Computed values

Calculations on Li2InSn [Pmmn, no. 59] with DFT (r2SCAN) yield an absorption of a small sphere in water (400 to 700 nm) of 13 μm²/μm³ and an absorption of a small sphere in water (700 to 1350 nm) of 3.6 μm²/μm³.